formula  space group  system  theory  result  expt.
zinc-blende SiGe  -  -  HSE06@PBE  theoretical band gap 1.1 eV  Si0.5Ge0.5 (alloy, amorphous): optical gap 1.45 eV (film, hydrogenated a-Si,Ge:H, about 50 at.% Ge, glow discharge, Tauc plot)
Ge2BiSbTe5  Cm  (0 1 0) surface, 12.1 Å thick layer  WC  IP 4.5 eV  -
Co3Zn2  P3m1  -  PET-OMat-S (machine-learned potential)  compression modulus 135 GPa  -
Y2HfGeO7  Cm  (0 1 0) surface, 13.9 Å thick layer  DFT (PBEsol)  average nearest-neighbor distance 1.906 Å; film thickness t from the outermost nuclear positions 12.80 Å; shortest interatomic contact 1.739 Å  -